With r2SCAN+U, we obtain for the manganese neptunium oxide MnNpO4 in Cmmm, #65 a magnetisation of 0.91 T and a spin polarisation at Fermi level of 100 %.

With DFT-r2SCAN, we obtain for the strontium ruthenium niobium oxide Sr2RuNbO6 in I4/m, #87 a magnetisation of 0.093 T and a spin polarisation at Fermi level of -100 %.

With r2SCAN+U+rVV10, we obtain for the mercury chromium chloride HgCrCl3 in R-3, #148 a magnetisation of 0.26 T and a spin polarisation at Fermi level of 75 %.

Calculations on the potassium calcium plutonium chloride KCaPuCl6 in P-31c, #163 with r2SCAN+rVV10 yield a magnetisation of 0.21 T.

With DFT-r2SCAN, we obtain for ordered Ba0.6Ca0.4 in Cmcm, #63 a magnetisation of 0.003 T and a spin polarisation at Fermi level of 17 %.

Calculations on YFe4As2 in P42/mnm with DFT-r2SCAN yield a magnetisation of 1.16 T and a spin polarisation at Fermi level of -62 %.

Calculations on Nb2Se3 in P21/m with r2SCAN+rVV10 yield a magnetisation of 0.011 T and a spin polarisation at Fermi level of -20 %.

With DFT-r2SCAN, we obtain for V5W4Cr intermetallic in P4/mmm, #123 a magnetisation of 0.033 T and a spin polarisation at Fermi level of -16 %.

Calculations on Fe5Zn in Cmmm with DFT-r2SCAN yield a magnetisation of 2.12 T and a spin polarisation at Fermi level of -34 %.

With DFT-r2SCAN, we obtain for the thallium manganese titanium sulfide Tl2MnTi2S6 in C2/m, #12 a magnetisation of 0.23 T.

Calculations on UIn2Br4F2 in C2/m, #12 with r2SCAN+rVV10 yield a magnetisation of 0.091 T.

Calculations on CsRhNp2S4 in Cmcm with DFT-r2SCAN yield a magnetisation of 0.41 T and a spin polarisation at Fermi level of 34 %.

With DFT-r2SCAN, we obtain for the scandium cobalt platinum carbide Sc2CoPtC in P4/mmm, #123 a magnetisation of 0.20 T and a spin polarisation at Fermi level of -4 %.

Calculations on the strontium zinc iron oxide Sr4ZnFe3O12 in Im-3m, #229 with r2SCAN+U yield a magnetisation of 0.56 T and a spin polarisation at Fermi level of -40 %.

With DFT-r2SCAN, we obtain for RbIrP2O8 in R-3, #148 a magnetisation of 0.13 T and a spin polarisation at Fermi level of -100 %.

With r2SCAN+U, we obtain for the potassium lead neptunium chloride KPbNpCl6 in P-31c, #163 a magnetisation of 0.15 T.